First-principles data

* clean m-HfO2(001), intact adsorbed NH3, coverage = 0.95/nm2: r2SCAN on r2SCAN+rVV10 geometries (remark: the surface is metastable, as it has a lower form) shift of the vacuum level by the adsorbate (relative to the adsorbate-free surface) -0.76 eV
* 2×1-reconstructed Ge(100) slab with both atoms of every dimer singly H-terminated, adsorbed product of the step Ge-H* + AlMe2(OiPr) → Ge-Me* + AlHMe(OiPr), coverage = 0.78/nm2: r2SCAN on r2SCAN+rVV10 geometries (remark: the product may have lower forms) shift of the vacuum level by the adsorbate (relative to the adsorbate-free surface) -0.14 eV
* surface-hydroxylated (0001) α-Al2O3 (areal density of bridging OH = 15.3 nm⁻²), intact adsorbed tricarbonyl(2,3-dimethylbutadiene)ruthenium, coverage = 0.73/nm2: r2SCAN on r2SCAN+rVV10 geometries shift of the vacuum level by the adsorbate (relative to the adsorbate-free surface) 0.89 eV
* 2×1-reconstructed Si(100) slab with both atoms of every dimer singly H-terminated, adsorbed atomic Cl, coverage = 0.85/nm2: r2SCAN on r2SCAN+rVV10 geometries (remark: a bond of the surface opens) shift of the vacuum level by the adsorbate (relative to the adsorbate-free surface) 0.16 eV